DFT results

Compound & Space group & Functional & Remark & ΔH_mix relative to FrAgS (Cmcm) and FrAuS (Cmcm) [meV atom⁻¹] \\
\hline
Fr4Ag3AuS4 & C2/m & HSE06 & doubtful: it includes the strain energy of another functional's geometry & -0.844 \\
Fr2AgAuS2 & C2/m & PET-MAD-S 1.6 (machine-learned potential) & - & -0.793 \\